DFT results

At the r2SCAN meta-GGA level, the Sr 3d XPS peak of Sr$_2$MoO$_4$ [No. 71] (reference: strontium, in space group 225) shows an E$_B$ referred to the Fermi level of 133.33 eV, a core-level shift (CLS) of -0.87 eV, an initial-state CLS of -1.81 eV and a core-level shift due to final-state effects of 0.94 eV. At the HSE06 hybrid DFT level, the S 2p3/2 XPS peak of Nb$_3$S$_4$ [No. 176] shows an E$_B$ referred to the Fermi level of 161.63 eV. At the r2SCAN meta-GGA level, the Ni 2p XPS peak of La$_2$Ni$_3$Si$_2$ [No. 14] (reference: NiAl, in space group 221) shows an E$_B$ referred to the Fermi level of 852.67 eV, a core-level shift (CLS) of -0.13 eV, an initial-state CLS of -0.07 eV and a core-level shift due to final-state effects of -0.06 eV. At the HSE06 hybrid DFT level, the Zn 2p3/2 XPS peak of Zr$_2$Zn [No. 139] shows an E$_B$ referred to the Fermi level of 1018.36 eV. According to r2SCAN meta-GGA, the Mn 2p core level of Mn2CoSn [Imm2] (reference: ferromagnetic MnP, in space group 62) has an E$_B$ referred to the Fermi level of 638.76 eV, a core-level shift (CLS) of 0.06 eV, an initial-state CLS of -0.27 eV and a core-level shift due to final-state effects of 0.33 eV. At the HSE06 hybrid DFT level, the Bi 4f7/2 XPS peak of Y$_2$BiO$_2$ [No. 139] shows an E$_B$ referred to the Fermi level of 154.79 eV. At the r2SCAN meta-GGA level, the Sn 3d XPS peak of Heusler ScNi$_2$Sn [No. 225] (reference: white tin, in space group 141) shows an E$_B$ referred to the Fermi level of 484.85 eV, a core-level shift (CLS) of -0.05 eV, an initial-state CLS of -0.28 eV and a core-level shift due to final-state effects of 0.23 eV. According to r2SCAN meta-GGA, the C 1s core level of Co2C [Pnnm] (reference: graphite, in space group 194) has an E$_B$ referred to the Fermi level of 283.42 eV, a core-level shift (CLS) of -0.98 eV, an initial-state CLS of 0.21 eV and a core-level shift due to final-state effects of -1.18 eV.